According to r2SCAN, an H2O impurity (one molecule, intact or as two OH) in amorphous 3:2:1 In-Ga-Zn oxide (charge 0, as two hydroxyls, with O bonded to Zn at 2.08 Å, In at 2.13 Å, In at 2.25 Å, and O bonded to In at 2.13 Å, In at 2.46 Å) (remark: a learned potential made the glass) has an ω_max of the defect (harmonic, host fixed) of 3750 cm-1 and a mean QTAIM charge of those O atoms of -1.28 e.